Simulation summary

formula	symmetry	system	method	remark	result
Al<sub>2</sub>BN<sub>3</sub>	P3m1	at 6 GPa	DFT-PBE	-	direction-averaged hole mass m<sub>h</sub> (harmonic mean) 0.857 mₑ
rock-salt TaC	Fm-3m	-	DFT-PBE	-	density of states within about 0.2 eV of the Fermi energy 0.314 states/eV per atom; Fermi-surface average of v<sub>F</sub> 9.614 10⁵ m/s
GaAl<sub>2</sub>As<sub>3</sub>	Imm2	at 3 GPa	DFT-PBEsol	doubtful	CBM effective mass 0.31 mₑ
Zn2SnSiN4	Pc	-	MACE-MPA-0 (machine-learned potential)	-	bulk modulus B<sub>0</sub> 153 GPa